Calculated properties

FeGeOSe (Pca21) by r2SCAN -> NN Ge–O separation 1.89 Å, NN Fe–O separation 1.94 Å, NN Fe–Se separation 2.49 Å
TiNbNi14 (P4/mmm, No. 123) by r2SCAN -> nearest-neighbour spacing d(Ni–Ni) 2.46 Å, NN Nb–Ni separation 2.51 Å, NN Ti–Ni separation 2.51 Å
Nb8Ir (I4/mmm, No. 139) by r2SCAN -> NN Nb–Ir separation 2.80 Å, nearest-neighbour spacing d(Nb–Nb) 2.81 Å
Cs2LiTiF6 (C2/m, No. 12) by r²SCAN+U -> NN Ti–F separation 1.96 Å, NN Li–F separation 1.98 Å, NN Cs–F separation 3.15 Å
Sr5W3O14 (Cc) by r2SCAN -> NN W–O separation 1.82 Å, NN Sr–O separation 2.41 Å
K2(PF6)F2 (C2/m, No. 12) by r2SCAN -> NN P–F separation 1.60 Å, nearest-neighbour spacing d(F–F) 1.97 Å, NN K–F separation 2.59 Å
rhombohedral barium cerate by r2SCAN -> NN Ce–O separation 2.25 Å, NN Ba–O separation 2.69 Å
Fe2CoNi3 (Cmmm, No. 65) by r2SCAN -> NN Fe–Co separation 2.45 Å, NN Fe–Ni separation 2.47 Å, nearest-neighbour spacing d(Ni–Ni) 2.48 Å
BaTe6 (P21/m, No. 11) by r²SCAN+rVV10 -> nearest-neighbour spacing d(Te–Te) 2.80 Å, NN Ba–Te separation 3.53 Å
Tl2AgU2S6 (C2/m) by r²SCAN+rVV10 -> NN U–S separation 2.65 Å, NN Ag–S separation 2.69 Å, NN Tl–S separation 3.14 Å
K2TlVSe4 (I-42m) by r²SCAN+rVV10 -> NN V–Se separation 2.29 Å, NN Tl–Se separation 3.06 Å, NN K–Se separation 3.24 Å
C6H7NO5 (P-1, No. 2) by r²SCAN+rVV10 -> NN H–O separation 1.01 Å, NN H–N separation 1.02 Å, NN C–H separation 1.08 Å, NN C–O separation 1.22 Å
CrHf3Te8 (R-3m, No. 166) by r²SCAN+rVV10 -> NN Cr–Te separation 2.78 Å, NN Hf–Te separation 2.87 Å
Tl2USe2S2 (Immm) by r²SCAN+rVV10 -> NN U–S separation 2.60 Å, NN U–Se separation 2.63 Å, NN Tl–Se separation 3.05 Å
Ta2NbCr (P4/mmm, No. 123) by r2SCAN -> NN Ta–Cr separation 2.70 Å, NN Ta–Nb separation 2.85 Å
PdSb2O4 (P4/ncc) by r2SCAN -> NN Sb–O separation 2.01 Å, NN Pd–O separation 2.03 Å